Calculated properties

| formula | symmetry | case | functional | remark | result |
|---|---|---|---|---|---|
| ordered Ga0.75Al0.25P | #215 | Ge dopant on a P site, an ordered alloy | r2SCAN with HSE06 band edges | such peaks were too low in GaN; this method missed its lab check on levels | vertical emission energy for radiative electron capture by the 0 state 1.50 eV |
| fluorite CaF2 | - | vacancy–Na complex (V_F–Na_Ca), charge 0, atom: Na with 7 F at 2.28 to 2.40 Å, part of the defect | r2SCAN ΔSCF | such values missed their lab check, which had only other elements | Na 1s core-level binding energy shift relative to substitutional Na on the Ca site in charge state -1 0.47 eV; initial-state component of the Na 1s XPS chemical shift, referenced to sodium substituting for calcium in the -1 charge state 0.50 eV; core-hole screening contribution to the Na 1s binding-energy shift with respect to substitutional Na_Ca with charge -1 -0.03 eV |
| amorphous HfO2 with 6.7 OH per nm² | - | N atom (in a molecule with no bond to the surface; bonded to H and 2 Si; accepting an H bond from O, donating an H bond to O) of intact adsorbed SiMe3(NHSiMe3), coverage 0.84 per nm² | r2SCAN on r2SCAN+rVV10 geometries | one small patch, and a learned potential made the glass | Q_Bader of N (ground state) -1.97 e; Bader charge of N with the core hole (hole charge included) -1.57 e; increase in the adsorbate's Bader electron population with the core hole (an overestimate of the charge transfer) 0.11 |
| Re | P63/mmc | free-standing 1.25 nm diameter [2-1-10] nanowire, 23 atoms per repeat | DFT (r2SCAN) | not checked against measurements | energy ΔE above the bulk crystalline phase (T = 0 K) 0.998 eV per atom; (E − E_bulk)/A at 0 K (A the nominal surface area) 3.40 J m⁻² |
| a-InZnO (In:Zn = 1:1) | - | O atom (bonded to 3 In; 2.94 Å from the defect) at an O vacancy holding one H (charge +1; as H on metal; the missing O was bonded to 2 In and 2 Zn; nearest metals Zn at 1.9 Å, In at 2.1 Å, In at 2.2 Å, Zn at 2.3 Å and Zn at 3.0 Å) | DFT (r2SCAN) | such values missed their lab check; a learned potential made the glass | ¹⁷O quadrupolar coupling constant C_Q 2.37 MHz; EFG asymmetry parameter η 0.24 |
| H2O2* → 2 OH* on N(CH3)2-precovered Mo(110) (4.5 N(CH3)2/nm²) | - | 1.12 nm² cell | RPBE//rev-vdW-DF2 | the layer rearranges into a higher form than its reference, and a lower one may exist; any barrier to entering the layer is left out; only an estimate, as no saddle converged | transition-state energy referenced to the vapor-phase reactant 0.36 eV |
| Mo1 Si2 | #139 | vacancy–B complex (V_Mo–B_i), in a hole beside the vacant site | DFT (r2SCAN) | - | point-defect relaxation volume from a 225-site supercell calculation 4.6 Å^3; d_min(defect–Si) 1.96 Å; d(B–vac) 2.62 Å; Bader charge of the B defect atom -2.43 e |
| β-Si3N4(0001) functionalized with NH2 at 6.0/nm² and NH at 6.0/nm² | - | band of the rock of CH3 bonded to O (4 modes per cell) at the reacting site after the step N-H* + SiPh(OMe)3 → N-SiPh(OMe)2* + MeOH, 1.5 nm² cell | DFT-PBEsol | such values missed their lab check in r2SCAN+rVV10; the product may have lower forms | harmonic vibrational frequency (intensity-weighted average) 1155 cm⁻¹ |
| F diffusion along the coincidence interface of W(110) with N-terminated TiN(111) | - | matched at 14:13 surface cells, rotated by 0.8°, TiN strained by 0.8% and -2.2% | DFT (r2SCAN) | this method missed its lab check; an idealized interface; metastable, as the host can rebuild around the defect | energy barrier for interstitial fluorine migration parallel to [-111] 1.88 eV; energy barrier for interstitial fluorine migration parallel to [1-12] 1.88 eV |
| silicon-rich hydrogenated amorphous silicon nitride (SiN:H) with 13% H (modelled as Si52N56H16) | - | reaction Si-H + HCl → Si-Cl + H2 of one molecule with one Si-H bond, at one 1.5 Å bond picked for a low transition state and for a low product, with the attacked Si bonded to 1 H, 2 N and 1 Si, and the leaving H to 1 Si | r2SCAN on r2SCAN+rVV10 geometries | not checked against measurements; the glass is a bond-switching model | energy of the pre-reaction complex relative to the gas-phase molecule and the bare glass -0.08 eV |
| (-111)-oriented β-ZrF4 surface | - | reaction Zr(C2H5)4* → Zr vacancy + Zr(C2H5)4(g) at a top Zr atom (originally bonded to 6 F), 1.80 nm² cell | RPBE//r2SCAN+rVV10 | not checked against measurements | desorption energy (E_des) of the etch product -0.46 eV |
| antipolar orthorhombic Pbca Hf0.5Zr0.5O2 with a beryllium cation fraction of 3.12% and a compensating oxygen-vacancy concentration of 1.56% of O sites | - | clamped to the polar phase's (111) plane at 0% biaxial strain, in its own lowest orientation, one quasi-random Zr16Hf15BeO63 cell | DFT (r2SCAN) | not checked against measurements | energy relative to the polar orthorhombic Pca2_1 film -1.0 meV per formula unit |
| Cu_1 on monolayer WS2 | - | - | transition-state theory on HSE06//r2SCAN+rVV10 with r2SCAN+rVV10's prefactor | the same calculation in r2SCAN+rVV10 missed its lab check on barriers; only a scale, as the barrier is under 3 kT | hopping rate per path in the easiest direction at 250 °C 4.2e+11 s⁻¹; hopping rate per path in the easiest direction at 400 °C 7.2e+11 s⁻¹ |
| bare InP(110) | - | Si atom (in Cl3Si; bonded to 3 Cl, and to P of the surface) of the adsorbed product of the step Si2Cl6 → SiCl3* + SiCl3* (SiCl3 = trichlorosilyl), coverage 0.68 per nm² | r2SCAN on r2SCAN+rVV10 geometries | the product may have lower forms | Q_Bader of Si (ground state) 2.62 e; Bader charge of Si with the core hole (hole charge included) 1.57 e; increase in the adsorbate's Bader electron population with the core hole (an overestimate of the charge transfer) 1.04 |
| reaction Ru(PhEt)(chd)* → Ru(PhEt)* + chd* on Ru(0001) precovered with 7.5 O per nm² | - | 1.59 nm² cell, PhEt: ethylbenzene, chd: 1,3-cyclohexadiene | RPBE//rev-vdW-DF2 | the path may rise further; any barrier to entering the layer is left out; only an estimate, as no saddle converged | transition-state energy referenced to the vapor-phase reactant 2.08 eV |
| one H2O molecule on free-standing monolayer h-BN with a triangular 16-atom hole (ten B and six N) whose 12 rim atoms are replaced by O | - | the relaxed defect's two sides differ, and one is called the upper, in its physisorption well on the upper side | HSE06-D3(BJ) on r2SCAN+rVV10 geometries | - | calculated Eg at Γ (112-atom periodic sheet) 6.07 eV |
| rhombohedral perovskite LaAlO3 | - | Fe dopant on an Al site, net spin 5 μB at charge 0 and 4 μB at charge -1 | DD-r2SCAN | from an extrapolated curve; such barriers missed their lab check, and real ones can be far lower | electron capture barrier Eb (classical, CCD, initial charge state q = 0) 0.20 eV |
| gas-phase dissociative ionization e⁻ + SePh2 → SePh⁺ + Ph + 2 e⁻ | - | - | ωB97M-V//ωB97X-D3(BJ) | not checked against measurements | thermochemical onset at 0 K 11.29 eV |
| amorphous 4:2:3 indium-gallium-zinc oxide | - | In atom (bonded to 5 O; 3.79 Å from the defect) at an O vacancy holding one H (charge -1; as H on metal; the missing O was bonded to 2 In and 1 Ga; nearest metals In at 1.8 Å, In at 1.8 Å, Ga at 2.1 Å, In at 3.1 Å and Ga at 3.2 Å) | DFT (r2SCAN) | not checked against measurements; a learned potential made the glass; it may ionize in a larger cell; metals trap two of the electrons, and in HSE06 such forms are almost never as stable as charge +1; without the cell's charged background, about 0.2 eV higher per unit of positive charge; with the core hole its sign may differ | In 1s BE shift (initial state only) vs. mean In BE of the defect-free film 0.29 eV; initial-state contribution to the In 1s binding energy shift, referenced to the same atom with no defect present -0.01 eV |
| gas-phase ligand exchange between SiHF3 and AlH3 to form SiH2F2 and AlH2F | - | - | PBE0-D3(BJ)//ωB97X-D3(BJ) | not checked against measurements | enthalpy of the singlet transition state relative to the separated reactants at 298 K -7.7 kJ/mol |
| SiI2OCH(CH3)2* dissociation into SiIOCH(CH3)2* and I* on the Si-terminated C49-TiSi2(021) surface (a < c < b) | - | - | harmonic transition-state theory on rev-vdW-DF2 | this method missed its lab check on barriers; the saddle is mainly another motion than the bond's breaking | log10(k1/s⁻¹), forward step, T = 200 °C 12.0; log10(k1/s⁻¹), forward step, T = 300 °C 12.0; log10(k1/s⁻¹), forward step, T = 400 °C 12.0; lg(k_rev/s⁻¹) at 300 °C, site-normalised, unit coverages 5.2 |
| ordered Hf0.5Zr0.5O2 | #7 | H–Ta complex (H_i–Ta_Hf), polar orthorhombic phase, Hf and Zr in alternate (001) planes, charge -2, atom: Ta with 1 H at 1.79 Å and 6 O at 2.07 to 2.27 Å, part of the defect | PBEsol ΔSCF on r2SCAN geometries | such values missed their lab check, which had only other elements; the frozen core may make Ta's shifts 10 to 20% too large | Ta 4f core-level binding energy shift relative to substitutional Ta on the Hf site in charge state +1 -2.29 eV |
| one-electron reduction of [TiOCl(H2O)4]⁺ to [TiCl(OH)(H2O)4]⁺ with uptake of one H⁺ in water | - | - | ωB97M-V/SMD//B3LYP-D4 with no outer waters | this method missed its lab check; the method's mean absolute error on like measurements is 0.49 V | standard reduction potential E° versus the standard hydrogen electrode 0.32 V |
| added nitrogen atom in amorphous Ru50Ta50 | - | in one cell, at the highest saddle of the easiest endless path, with nearby atoms Ta 2.01, Ru 2.02, Ta 2.03, Ta 2.31 Å away, without zero-point energy | PBEsol on rescaled r2SCAN geometries | not checked against measurements; a most stable site has a host atom moved to another place, and a lower one may have been missed; for H in metallic glasses such barriers are mostly above the measured ones; a learned potential made the glass | activation barrier for diffusion 1.88 eV |